Task: estimate the r2SCAN meta-GGA result for a (0 1 1)-oriented surface of RuSbAs in Pmn21 (terminated by half a layer of Sb, with Sb and Ru beneath, from the bulk band edges).
Answer: electron affinity χ 4.46 eV

Q: What does r2SCAN meta-GGA give for the (110) surface of Al10Ge2O19 in Cmc21 (ending in AlO2 over AlO, AlO2 and AlO2, from the bulk band edges)?
A: The electron affinity χ is 3.93 eV.

Task: estimate the HSE06 hybrid DFT result for a (0 1 0)-oriented surface of Ba2GdCl7 in P21/c (Cl-terminated, with Ba beneath, from the bulk band edges).
Answer: electron affinity χ 1.70 eV

Task: estimate the HSE06 hybrid DFT result for the (101) surface of Rb3MnH5 in I4/mcm (ending in half a plane of H over H and Rb, from the bulk band edges).
Answer: electron affinity χ 1.02 eV

Q: What does HSE06 hybrid DFT give for a (10-10)-oriented surface of Y6MnGe2S14 in P3 (S-terminated, with S and Y beneath, from the bulk band edges)?
A: The electron affinity χ is 3.48 eV.

Q: What does r2SCAN meta-GGA give for the (110) surface of CoC4N6 in Pnnm (ending in N over 2 C, from the bulk band edges)?
A: The electron affinity χ is 5.17 eV.

Q: What does HSE06 hybrid DFT give for a (01-12)-oriented surface of BaAl2O(BO3)2 in R32 (B-terminated, with O beneath, from the bulk band edges)?
A: The electron affinity χ is 0.21 eV.

Q: What does r²SCAN+U give for a (10-14)-oriented surface of calcite-type CoCO3 (O-terminated, with CoCO beneath, from the bulk band edges)?
A: The electron affinity χ is 3.65 eV.

Q: What does r2SCAN meta-GGA give for the (101) surface of Hf2Pt2InSb in I-42d (ending in HfSb over Pt, from the bulk band edges)?
A: The electron affinity χ is 3.29 eV.

Task: estimate the r2SCAN meta-GGA result for the (110) surface of Sr2YTaO6 in I4/m (ending in O over YTaO2, from the bulk band edges).
Answer: electron affinity χ 1.43 eV

Q: What does r2SCAN meta-GGA give for a (1 0 0)-oriented surface of ZnSeO3 in Pbca (O-terminated, with Se beneath, from the bulk band edges)?
A: The electron affinity χ is 2.89 eV.

Q: What does HSE06 hybrid DFT give for the (11-1) surface of Ba3S4I2 in C2/c (ending in I over S, from the bulk band edges)?
A: The electron affinity χ is 2.05 eV.

Task: estimate the r2SCAN meta-GGA result for a (1 0 -1)-oriented surface of Fe3Al2Si3 in P-1 (FeAl-terminated, with Si beneath, from the bulk band edges).
Answer: electron affinity χ 3.86 eV

Task: estimate the HSE06 hybrid DFT result for a (0 1 0)-oriented surface of Sb6O7(SO4)2 in Ccc2 (O-terminated, with Sb beneath, from the bulk band edges).
Answer: electron affinity χ 2.72 eV

Q: What does HSE06 hybrid DFT give for a (0 1 0)-oriented surface of CsCeF5 in P21/c (terminated by 2 Cs, with 4 F beneath, from the bulk band edges)?
A: The electron affinity χ is 3.51 eV.

Q: What does HSE06 hybrid DFT give for a (1 1 2)-oriented surface of Ag2CdGeTe4 in I-4 (Te-terminated, with Ag2CdGe beneath, from the bulk band edges)?
A: The electron affinity χ is 5.31 eV.

Task: estimate the r2SCAN meta-GGA result for a (1 1 0)-oriented surface of clinopyroxene CaZnGe2O6 (GeO2-terminated, with O beneath, from the bulk band edges).
Answer: electron affinity χ 4.78 eV

Task: estimate the HSE06 hybrid DFT result for a (0 1 1)-oriented surface of CuPO3F in P-1 (F-terminated, with O beneath, from the bulk band edges).
Answer: electron affinity χ 4.85 eV

Task: estimate the HSE06 hybrid DFT result for a (21-34)-oriented surface of ordered CaSe0.5S0.5 in R-3m (Ca2SeS-terminated, with Ca2SeS beneath, from the bulk band edges).
Answer: electron affinity χ 2.16 eV

Q: What does HSE06 hybrid DFT give for a (1 1 0)-oriented surface of β-PtO2 (O-terminated, with O and 2 Pt beneath, from the bulk band edges)?
A: The electron affinity χ is 6.49 eV.

Task: estimate the r²SCAN+rVV10 result for a (0 0 1)-oriented surface of Ruddlesden–Popper Ba3Hf2S7 in I4/mmm (S-terminated, with Ba beneath, from the bulk band edges).
Answer: electron affinity χ 3.37 eV

Task: estimate the r2SCAN meta-GGA result for a (0 0 1)-oriented surface of ordered Cd0.2Zn0.8Se in I-4m2 (terminated by half a layer of Cd, with Se beneath, from the bulk band edges).
Answer: electron affinity χ 3.67 eV

Task: estimate the r2SCAN meta-GGA result for a (1 1 0)-oriented surface of cubic perovskite BaSnO3 (terminated by half a layer of O, with BaSnO beneath, from the bulk band edges).
Answer: electron affinity χ 5.22 eV
Measurements on BaSnO3 (Pm-3m) find an electron affinity of 3.91 eV.

Q: What does HSE06 hybrid DFT give for a (0 1 0)-oriented surface of marcasite-type RuAs2 in Pnnm (As-terminated, with Ru beneath, from the bulk band edges)?
A: The electron affinity χ is 4.86 eV.